monoclinic NiHfNb2O8 (P2) was studied in PBE+U, where its largest spin moment on one atom equals 1.800 μB.

Within r²SCAN, cubic Cu4NiF7 (F-43m) is found to have a largest spin moment on one atom of 1.740 μB.

Mn2PCl (P4mm) (on the lattice of Mn2AsCl) was studied in vdW-DF-cx (remark: doubtful: it relaxed to a cell whose proportions differ from the given one's by over 8%), where its largest spin moment on one atom equals 3.740 μB.

LiVTe3O12 (P2) was studied in r²SCAN, where its largest spin moment on one atom equals 0.000 μB.